Pt2Zn (P63/mmc) by HSE06 → computed band-gap energy 0.00 eV
CaSb (P6₃/mmc, hexagonal), +1.5% (0001) biaxial strain by WC → computed band-gap energy 0.00 eV
Ag₄Au₃Sr₂ (Fmmm, orthorhombic) by HSE06 → computed band-gap energy 0.00 eV
HgCdSSe (Cm) by PBEsol → computed band-gap energy 0.00 eV
Bi₈Te₃ (R-3m, rhombohedral), at 6 gigapascals by HSE06 → computed band-gap energy 0.00 eV
CuLiPb₂S₂F₂ (P-4m2, tetragonal) by PBE0-1/3 → computed band-gap energy 3.21 eV
TiPbH₄ (R-3m, rhombohedral) by HSE06 → computed band-gap energy 0.00 eV
MnCo3Ga2 (P-3m1), +2.4% uniaxial strain along [1-100], other dimensions held by r2SCAN → computed band-gap energy 0.00 eV